Computed values

HSE06 predicts that β-calcium tetraborate (temperature: 300) has a lattice contribution to the thermal conductivity at 300 K, maximum over all directions (Boltzmann transport, HSE06) of 10.40 W/m-K, an orientation-averaged phonon thermal conductivity at 300 K excluding phonon-isotope scattering (BTE with the HSE06 hybrid functional) of 9.11 W/m-K, a 4-phonon scattering normalised by total scattering for heat-transporting modes at 300 K (phonon Boltzmann equation, HSE06 hybrid DFT) of 7.1 %, a MFP below which phonons contribute 50% of κ_lat at 300 K (HSE06, BTE) of 10.6 nm, a κ_lat (a axis, 300 K, HSE06 BTE) of 5.83 W/m-K and a phononic thermal conductivity κ_ph parallel to the crystallographic b axis at 300 K from the BTE at the HSE06 level of 10.40 W/m-K.
r2SCAN predicts that Sc2Se2S (space group C2/m) has a magnetization M of 0.00 μ_B/atom.